Simulation summary

We ran r2SCAN shifted to the HSE06 gap on monoclinic Cs₂SnW₃O₁₂ (space group C2, monoclinic) and found that its n(0) is 2.03, its high-frequency relative permittivity is 4.10, its refractive index n (λ = 589 nm) is 2.08, its Δn (long-wavelength limit) is 0.071, its birefringence value (Δn) at λ = 589 nm is 0.078 and its Abbe number is 25. When orthorhombic ordered K₀.₅Na₂.₅P (space group Immm, orthorhombic) is calculated with r2SCAN+rVV10 shifted to the HSE06 gap, the n(0) is 2.67, the high-frequency relative permittivity is 7.12, the refractive index n (λ = 589 nm) is 2.72, the Δn (long-wavelength limit) is 0.088, the birefringence value (Δn) at λ = 589 nm is 0.279 and the direct-transition absorption onset at α = 1 × 10⁴ cm⁻¹ is 0.61 eV. When monoclinic CuGa₅Te₈ (space group C2, monoclinic) is calculated with r2SCAN+rVV10 shifted to the HSE06 gap, the n(0) is 3.16, the high-frequency relative permittivity is 9.99, the refractive index n (λ = 589 nm) is 3.97, the Δn (long-wavelength limit) is 0.042, the birefringence value (Δn) at λ = 589 nm is 0.166 and the direct-transition absorption onset at α = 1 × 10⁴ cm⁻¹ is 1.54 eV. We ran r2SCAN+rVV10 shifted to the HSE06 gap on tetragonal ordered Cs₀.₅Rb₀.₅NaS (space group P4mm, tetragonal) and found that its n(0) is 1.89, its high-frequency relative permittivity is 3.58, its refractive index n (λ = 589 nm) is 1.96, its Δn (long-wavelength limit) is 0.021, its birefringence value (Δn) at λ = 589 nm is 0.023 and its Abbe number is 17. We ran r2SCAN shifted to the HSE06 gap on Ca3AlN3 (space group Cmcm) and found that its n(0) is 2.41, its high-frequency relative permittivity is 5.82, its refractive index n (λ = 589 nm) is 2.72, its Δn (long-wavelength limit) is 0.260, its birefringence value (Δn) at λ = 589 nm is 0.629 and its direct-transition absorption onset at α = 1 × 10⁴ cm⁻¹ is 1.35 eV. When cubic ScAuPb (space group F4̄3m, cubic) is calculated with r2SCAN shifted to the HSE06 gap, the n(0) is 4.92, the high-frequency relative permittivity is 24.2, the refractive index n (λ = 589 nm) is 5.11, the direct-transition absorption onset at α = 1 × 10⁴ cm⁻¹ is 0.59 eV, the calculated offset of the absorption onset above the band gap is 0.39 eV and the direct-transition absorption onset at α = 10 × 10⁴ cm⁻¹ is 1.11 eV. We ran r2SCAN+rVV10 shifted to the HSE06 gap on monoclinic LaSe₂ (lanthanum diselenide) (space group P2₁/c, monoclinic) and found that its n(0) is 3.27, its high-frequency relative permittivity is 10.7, its refractive index n (λ = 589 nm) is 4.01, its Δn (long-wavelength limit) is 0.831, its birefringence value (Δn) at λ = 589 nm is 1.607 and its direct-transition absorption onset at α = 1 × 10⁴ cm⁻¹ is 1.77 eV. We ran r2SCAN+rVV10 shifted to the HSE06 gap on trigonal RbTlPuCl₆ (space group P3̄1c, trigonal) and found that its n(0) is 1.81, its high-frequency relative permittivity is 3.26, its refractive index n (λ = 589 nm) is 1.90, its Δn (long-wavelength limit) is 0.069, its birefringence value (Δn) at λ = 589 nm is 0.100 and its direct-transition absorption onset at α = 1 × 10⁴ cm⁻¹ is 2.31 eV. We ran r2SCAN shifted to the HSE06 gap + spin-orbit coupling on hexagonal ordered W₀.₅Mo₀.₅Se₂ (space group P6̄m2, hexagonal) and found that its n(0) is 3.53, its high-frequency relative permittivity is 12.5, its refractive index n (λ = 589 nm) is 4.25, its Δn (long-wavelength limit) is 0.730, its birefringence value (Δn) at λ = 589 nm is 1.317 and its direct-transition absorption onset at α = 1 × 10⁴ cm⁻¹ is 1.68 eV. When monoclinic LiTlNpCl₅ (space group C2/c, monoclinic) is calculated with r2SCAN+rVV10 shifted to the HSE06 gap, the n(0) is 1.74, the high-frequency relative permittivity is 3.04, the refractive index n (λ = 589 nm) is 1.77, the Δn (long-wavelength limit) is 0.061, the birefringence value (Δn) at λ = 589 nm is 0.067 and the Abbe number is 37. When monoclinic LiBiBr₄ (space group C2/m, monoclinic) is calculated with r2SCAN shifted to the HSE06 gap + spin-orbit coupling, the n(0) is 2.28, the high-frequency relative permittivity is 5.19, the refractive index n (λ = 589 nm) is 2.51, the Δn (long-wavelength limit) is 0.134, the birefringence value (Δn) at λ = 589 nm is 0.217 and the direct-transition absorption onset at α = 1 × 10⁴ cm⁻¹ is 2.47 eV. When monoclinic ordered Rb₀.₂₅K₀.₂₅Na₀.₅Br (space group P2/m, monoclinic) is calculated with r2SCAN+rVV10 shifted to the HSE06 gap, the n(0) is 1.65, the high-frequency relative permittivity is 2.73, the refractive index n (λ = 589 nm) is 1.68, the Δn (long-wavelength limit) is 0.005, the birefringence value (Δn) at λ = 589 nm is 0.006 and the Abbe number is 37. When monoclinic Cs₃MoSe₃ (space group C2/m, monoclinic) is calculated with r2SCAN+rVV10 shifted to the HSE06 gap, the n(0) is 2.22, the high-frequency relative permittivity is 4.95, the refractive index n (λ = 589 nm) is 2.07, the Δn (long-wavelength limit) is 0.117, the birefringence value (Δn) at λ = 589 nm is 0.642 and the direct-transition absorption onset at α = 1 × 10⁴ cm⁻¹ is 1.81 eV. We ran r2SCAN+U shifted to the HSE06 gap on trigonal MnIn(BF₄)₂ (space group P3̄m1, trigonal) and found that its n(0) is 1.87, its high-frequency relative permittivity is 3.51, its Δn (long-wavelength limit) is 0.942, its birefringence value (Δn) at λ = 589 nm is 0.547, its direct-transition absorption onset at α = 1 × 10⁴ cm⁻¹ is 1.45 eV and its calculated offset of the absorption onset above the band gap is 0.76 eV. We ran r2SCAN+rVV10 shifted to the HSE06 gap on cubic MgTe (magnesium telluride) (space group Fm3̄m, cubic) and found that its n(0) is 2.76, its high-frequency relative permittivity is 7.61, its refractive index n (λ = 589 nm) is 3.00, its direct-transition absorption onset at α = 1 × 10⁴ cm⁻¹ is 3.10 eV, its calculated offset of the absorption onset above the band gap is 2.02 eV and its direct-transition absorption onset at α = 10 × 10⁴ cm⁻¹ is 3.29 eV. When BaCe2NiS5 (space group I4/mcm) is calculated with r2SCAN shifted to the HSE06 gap, the n(0) is 2.64, the high-frequency relative permittivity is 6.96, the refractive index n (λ = 589 nm) is 3.36, the Δn (long-wavelength limit) is 0.242, the birefringence value (Δn) at λ = 589 nm is 1.033 and the direct-transition absorption onset at α = 1 × 10⁴ cm⁻¹ is 2.24 eV. We ran r2SCAN shifted to the HSE06 gap on monoclinic Li₃PmSc₂S₆ (space group C2/m, monoclinic) and found that its n(0) is 2.42, its high-frequency relative permittivity is 5.84, its refractive index n (λ = 589 nm) is 2.57, its Δn (long-wavelength limit) is 0.131, its birefringence value (Δn) at λ = 589 nm is 0.172 and its Abbe number is 12. When monoclinic Na₂Sc₂TeS₆ (space group C2/m, monoclinic) is calculated with r2SCAN shifted to the HSE06 gap, the n(0) is 2.68, the high-frequency relative permittivity is 7.18, the refractive index n (λ = 589 nm) is 3.01, the Δn (long-wavelength limit) is 0.370, the birefringence value (Δn) at λ = 589 nm is 0.582 and the Abbe number is 5.1. We ran r2SCAN shifted to the HSE06 gap on monoclinic BaLaAlO₄ (space group P2₁/m, monoclinic) and found that its n(0) is 1.84, its high-frequency relative permittivity is 3.37, its refractive index n (λ = 589 nm) is 1.86, its Δn (long-wavelength limit) is 0.051, its birefringence value (Δn) at λ = 589 nm is 0.052 and its Abbe number is 43. When monoclinic Hg₂O(NO₃) (space group P2₁/c, monoclinic) is calculated with r2SCAN+rVV10 shifted to the HSE06 gap, the n(0) is 2.12, the high-frequency relative permittivity is 4.51, the refractive index n (λ = 589 nm) is 2.25, the Δn (long-wavelength limit) is 0.346, the birefringence value (Δn) at λ = 589 nm is 0.437 and the direct-transition absorption onset at α = 1 × 10⁴ cm⁻¹ is 2.98 eV. We ran r2SCAN shifted to the HSE06 gap + spin-orbit coupling on BeTe (space group P-3m1) and found that its n(0) is 2.58, its high-frequency relative permittivity is 6.66, its refractive index n (λ = 589 nm) is 2.73, its Δn (long-wavelength limit) is 0.047, its birefringence value (Δn) at λ = 589 nm is 0.062 and its direct-transition absorption onset at α = 1 × 10⁴ cm⁻¹ is 3.76 eV. In the lab, BeTe (F-43m) shows a refractive index of 2.65 (at 589 nm). In the lab, BeTe (zinc blende, F-43m) shows an electronic permittivity of 7 (298 K, infrared reflection). We ran r2SCAN shifted to the HSE06 gap on rhombohedral ZrZnPN (space group R3̄m, rhombohedral) and found that its n(0) is 3.33, its high-frequency relative permittivity is 11.1, its refractive index n (λ = 589 nm) is 3.81, its Δn (long-wavelength limit) is 0.198, its birefringence value (Δn) at λ = 589 nm is 0.264 and its direct-transition absorption onset at α = 1 × 10⁴ cm⁻¹ is 1.81 eV. When monoclinic TlLa₂NpO₈ (space group P2/m, monoclinic) is calculated with r2SCAN shifted to the HSE06 gap, the n(0) is 2.27, the high-frequency relative permittivity is 5.15, the refractive index n (λ = 589 nm) is 2.40, the Δn (long-wavelength limit) is 0.230, the birefringence value (Δn) at λ = 589 nm is 0.225 and the Abbe number is 11. When Cs2RbScBr6 (space group Pmmn) is calculated with r2SCAN+rVV10 shifted to the HSE06 gap, the n(0) is 1.71, the high-frequency relative permittivity is 2.91, the refractive index n (λ = 589 nm) is 1.74, the Δn (long-wavelength limit) is 0.003, the birefringence value (Δn) at λ = 589 nm is 0.004 and the Abbe number is 28. When rhombohedral potassium niobate is calculated with r2SCAN shifted to the HSE06 gap, the n(0) is 2.14, the high-frequency relative permittivity is 4.59, the refractive index n (λ = 589 nm) is 2.22, the Δn (long-wavelength limit) is 0.086, the birefringence value (Δn) at λ = 589 nm is 0.098 and the Abbe number is 22. In the lab, KNbO3 (Amm2) shows a refractive index of 2.33 (at 633 nm) and an electronic permittivity of 4.69. In the lab, KNbO3 (orthorhombic, Amm2) shows a size of the birefringence of 0.1323 (single crystal, at 1064 nm). We ran r2SCAN+U shifted to the HSE06 gap on monoclinic Li₄MnCr₃O₈ (space group C2/m, monoclinic) and found that its n(0) is 2.04, its high-frequency relative permittivity is 4.14, its refractive index n (λ = 589 nm) is 2.09, its Δn (long-wavelength limit) is 0.189, its birefringence value (Δn) at λ = 589 nm is 0.211 and its Abbe number is 25. We ran r2SCAN shifted to the HSE06 gap on monoclinic TmP₅ (thulium pentaphosphide) (space group P2₁/m, monoclinic) and found that its n(0) is 3.35, its high-frequency relative permittivity is 11.2, its refractive index n (λ = 589 nm) is 3.77, its Δn (long-wavelength limit) is 0.153, its birefringence value (Δn) at λ = 589 nm is 0.432 and its direct-transition absorption onset at α = 1 × 10⁴ cm⁻¹ is 1.33 eV. We ran r2SCAN+rVV10 shifted to the HSE06 gap on triclinic C₄H₁₀N₁₄O₃ (space group P1̄, triclinic) and found that its n(0) is 1.79, its high-frequency relative permittivity is 3.20, its refractive index n (λ = 589 nm) is 1.83, its Δn (long-wavelength limit) is 0.349, its birefringence value (Δn) at λ = 589 nm is 0.389 and its Abbe number is 22. We ran r2SCAN+rVV10 shifted to the HSE06 gap on orthorhombic CsRbAgP (space group Ama2, orthorhombic) and found that its n(0) is 2.52, its high-frequency relative permittivity is 6.34, its refractive index n (λ = 589 nm) is 3.12, its Δn (long-wavelength limit) is 0.338, its birefringence value (Δn) at λ = 589 nm is 0.774 and its direct-transition absorption onset at α = 1 × 10⁴ cm⁻¹ is 2.06 eV. We ran r2SCAN+rVV10 shifted to the HSE06 gap on cubic Tl₂CuRhBr₆ (space group Fm3̄m, cubic) and found that its n(0) is 2.85, its high-frequency relative permittivity is 8.11, its refractive index n (λ = 589 nm) is 4.40, its direct-transition absorption onset at α = 1 × 10⁴ cm⁻¹ is 1.90 eV, its calculated offset of the absorption onset above the band gap is 0.87 eV and its direct-transition absorption onset at α = 10 × 10⁴ cm⁻¹ is 2.11 eV. When orthorhombic CdNpO₄ (space group Cmmm, orthorhombic) is calculated with r2SCAN shifted to the HSE06 gap, the n(0) is 2.15, the high-frequency relative permittivity is 4.63, the refractive index n (λ = 589 nm) is 2.22, the Δn (long-wavelength limit) is 0.301, the birefringence value (Δn) at λ = 589 nm is 0.343 and the Abbe number is 22. We ran r2SCAN shifted to the HSE06 gap + spin-orbit coupling on monoclinic Na₂Pb₃ThSe₆ (space group C2/m, monoclinic) and found that its n(0) is 2.99, its high-frequency relative permittivity is 8.95, its refractive index n (λ = 589 nm) is 3.53, its Δn (long-wavelength limit) is 0.125, its birefringence value (Δn) at λ = 589 nm is 0.154 and its direct-transition absorption onset at α = 1 × 10⁴ cm⁻¹ is 1.95 eV.